Calculated properties

1. CdK2O6Se2 in R-3m, No. 166, cadmium-on-potassium antisite defect: HSE06 hybrid DFT E(1+/0) - E_VBM 3.20 eV, E_CBM - E(1+/0) 2.27 eV, E(0/1-) - E_VBM 3.55 eV, E_CBM - E(0/1-) 1.92 eV, E(1-/3-) - E_VBM 5.04 eV, E_CBM - E(1-/3-) 0.43 eV
2. GePdS3 in C2/m, No. 12, sulfur-site nitrogen, 4i Wyckoff site with reduced coordinates (0.13, 0, 0.97): r2SCAN+rVV10 with HSE06 band edges E(0/1-) - E_VBM 0.94 eV, E_CBM - E(0/1-) 1.28 eV
3. chalcopyrite Ga0.5Al0.5P, phosphorus-site carbon: HSE06 hybrid DFT E(0/1-) - E_VBM 0.08 eV, E_CBM - E(0/1-) 2.20 eV
4. InMg2N4Sb in Pmn2_1, No. 31, vacant antimony site: HSE06 hybrid DFT (remark: further charges may be stable) E(3+/2+) - E_VBM 1.05 eV, E_CBM - E(3+/2+) 1.20 eV, E(2+/1+) - E_VBM 1.30 eV, E_CBM - E(2+/1+) 0.94 eV, E(1+/0) - E_VBM 2.21 eV, E_CBM - E(1+/0) 0.03 eV
5. SiSe2 in P21/c, F on Se's site, site 4e at 0.01 0.05 0.75: DD-RSH-CAM E(1+/0) - E_VBM 1.68 eV, E_CBM - E(1+/0) 2.18 eV, E(0/1-) - E_VBM 2.57 eV, E_CBM - E(0/1-) 1.30 eV
6. As2BaO8Zn2 in P2_1/c, No. 14, arsenic-site silicon, atomic position 4e: 0.06, 0.09, 0.74: r2SCAN with HSE06 band edges (remark: further charges may be stable) E(0/1-) - E_VBM 2.08 eV, E_CBM - E(0/1-) 3.12 eV
7. Ga2SiS in I-42d, Si on Ga's site: r2SCAN with HSE06 band edges E(1+/1-) - E_VBM 1.59 eV, E_CBM - E(1+/1-) 0.52 eV
8. C6H5K2NaO7 in P-1, No. 2, oxygen-site chlorine, 2i Wyckoff site with reduced coordinates (0.41, 0.09, 0.2): HSE06 hybrid DFT E(1+/0) - E_VBM 3.28 eV, E_CBM - E(1+/0) 2.96 eV, E(0/1-) - E_VBM 4.09 eV, E_CBM - E(0/1-) 2.15 eV
9. BaGa2O8Si2 in C2/c, No. 15, oxygen interstitial: HSE06 hybrid DFT E(2+/1+) - E_VBM 0.28 eV, E_CBM - E(2+/1+) 5.72 eV, E(1+/0) - E_VBM 1.46 eV, E_CBM - E(1+/0) 4.54 eV, E(0/1-) - E_VBM 3.30 eV, E_CBM - E(0/1-) 2.70 eV
10. O6RhSr2Ta in I4/m, No. 87, vacant rhodium site: r2SCAN with HSE06 band edges (remark: further charges may be stable) E(2-/3-) - E_VBM 0.55 eV, E_CBM - E(2-/3-) 2.46 eV
11. MgHf2O5 in Cmcm, O vacancy, site 8f at 0 0.05 0.11: r2SCAN with HSE06 band edges (remark: further charges may be stable) E(1-/2-) - E_VBM 6.06 eV, E_CBM - E(1-/2-) 0.40 eV
12. anatase (O2Ti), magnesium-nitrogen pair (Mg(Ti)–N(O)): HSE06 hybrid DFT (remark: Mg_Ti–N_O(+5) has rearranged away from the named sites; Mg_Ti–N_O(+5) may not be converged) E(5+/2+) - E_VBM 2.25 eV, E_CBM - E(5+/2+) 1.40 eV
13. Bi2La4S9 in Pnma, No. 62, lanthanum-site magnesium, 4c lattice site at (0.32, 0.25, 0.27) in reduced coordinates: HSE06 hybrid DFT E(1+/1-) - E_VBM 0.46 eV, E_CBM - E(1+/1-) 1.25 eV
14. ordered Mg0.75Zn0.25Te in P-43m, No. 215, magnesium interstitial: HSE06 hybrid DFT (remark: further charges may be stable) E(2+/1+) - E_VBM 2.25 eV, E_CBM - E(2+/1+) 0.58 eV, E(1+/0) - E_VBM 2.48 eV, E_CBM - E(1+/0) 0.34 eV
15. ordered Ga0.5Al0.5Sb in P-4m2, No. 115, vacant antimony site: r2SCAN+rVV10 with HSE06 band edges E(2-/3-) - E_VBM 0.73 eV, E_CBM - E(2-/3-) 0.37 eV
16. ordered In0.5Al0.5N in I-42d, No. 122, aluminum-site silicon: r2SCAN with HSE06 band edges E(1+/0) - E_VBM 2.51 eV, E_CBM - E(1+/0) 0.03 eV
17. YMgInS4 in Imma, F on S's site, site 8i at 0.24 0.25 0.01: r2SCAN with HSE06 band edges E(1+/0) - E_VBM 1.70 eV, E_CBM - E(1+/0) 0.02 eV
18. CsNaTe in P4/nmm, No. 129, vacant sodium site: r2SCAN+rVV10 with HSE06 band edges (remark: further charges may be stable) E(0/1-) - E_VBM 0.77 eV, E_CBM - E(0/1-) 2.13 eV
19. cubic double perovskite Ba2MgO6W, vacant tungsten site: HSE06 hybrid DFT E(2-/6-) - E_VBM 2.81 eV, E_CBM - E(2-/6-) 1.51 eV
20. Bi2O2Se3Sr2 in C2/m, No. 12, vacant strontium site: HSE06 hybrid DFT (remark: further charges may be stable) E(2+/0) - E_VBM 0.06 eV, E_CBM - E(2+/0) 1.63 eV, E(0/2-) - E_VBM 0.22 eV, E_CBM - E(0/2-) 1.47 eV
21. tetragonal scheelite LuNbO4, oxygen-site chlorine: HSE06 hybrid DFT E(1+/0) - E_VBM 3.93 eV, E_CBM - E(1+/0) 1.43 eV, E(0/1-) - E_VBM 4.27 eV, E_CBM - E(0/1-) 1.08 eV
22. BaLa2PtO5 in P4/mbm, Mg on La's site: r2SCAN with HSE06 band edges (remark: further charges may be stable) E(0/1-) - E_VBM 0.57 eV, E_CBM - E(0/1-) 3.10 eV
23. Al3NO3 in R-3m, No. 166, vacant oxygen site: DD-RSH-CAM E(2+/1+) - E_VBM 3.19 eV, E_CBM - E(2+/1+) 4.13 eV, E(1+/0) - E_VBM 3.47 eV, E_CBM - E(1+/0) 3.84 eV, E(0/1-) - E_VBM 6.64 eV, E_CBM - E(0/1-) 0.67 eV
24. HgCdS2 in Pmn21, interstitial H: r2SCAN+rVV10 with HSE06 band edges E(1+/0) - E_VBM 1.23 eV, E_CBM - E(1+/0) 0.01 eV